Ru0.75Ta1.25O5 (C2/c), random-alloy phase / DFT (r2SCAN) / average magnitude of the local Ru spin moment (atomic spheres) 1.22 μB / average magnitude of the local O spin moment (atomic spheres) 0.07 μB
rocksalt MgO (Fm-3m), vanadium diffusing interstitially, 2+ charge state, unpaired electrons: 3 / hybrid DFT (HSE06) (remark: In r2SCAN a form with the displaced host atom further from the guest, or the host further rearranged, lies up to 0.2 eV below the lowest compact form) / Em (3D) 1.36 eV
BaAg3Al2 (Cmcm), (110) surface, ending in half a plane of Ag over Ag and, on the other side, ending in half a plane of Ag over Ba / DFT (r2SCAN) / average surface formation energy 0.81 J m⁻² / tensile surface stress averaged over both faces and all in-plane directions 0.4 N/m
ZnZrSc2N (P4/mmm), (101) facet, top layer half a layer of ScZr, then ScZnN / DFT (r2SCAN) / average surface stress (fxx + fyy)/2 (positive in tension) 2.2 N/m
Sr3MoN4 (C2/c), (001) surface, ending in Sr over N / DFT (r2SCAN) / position of filled surface states above the valence band edge 0.15 eV / offset of the empty surface band minimum below the bulk CBM 0.13 eV / average surface stress (fxx + fyy)/2 (positive in tension) 1.0 N/m
wurtzite GaN (P63mc), boron–carbon complex (BGa–CN) / hybrid DFT (HSE06) / binding energy of the complex (EF = Ev + Eg/2, positive = bound) 0.22 eV / binding energy of the complex (n-type limit, EF = Ec, positive = bound) 0.22 eV / binding energy of the complex (neutral defects, positive = bound) 0.46 eV
spinel MgGa2O4 (Fd-3m), (100) surface, ending in half a plane of Mg over 2 O, from the bulk band edges / DFT (r2SCAN) / ionisation energy 6.94 eV
ordered MgTe0.2Se0.8 (I-4m2), (001) facet, top layer half a layer of Mg, then Te, from the bulk band edges / r2SCAN+rVV10 / CBM depth below vacuum 2.68 eV
BaOHBr (Pnma), (001) facet, top layer Br, then BaH, from the bulk band edges / DFT (r2SCAN) / CBM depth below vacuum 1.34 eV
NiMo3B3 (Cmcm), (130) facet, top layer 2 B, then Mo2B / DFT (r2SCAN) / change in distance of the outermost B atoms from the slab midplane on relaxation -0.06 Å
Tm2Au2In (P4/mbm), (110) surface, ending in 2 In over Tm and, on the other side, ending in Tm over Au / DFT (r2SCAN) / average surface formation energy 1.33 J m⁻² / tensile surface stress averaged over both faces and all in-plane directions 0.8 N/m
Ag3NbS4 (P-43m), F on S's site / r2SCAN+rVV10 with HSE06 band edges / N_unpaired (q = +1) 0.00 / N_unpaired (q = 0) 1 / N_unpaired (q = -1) 0.00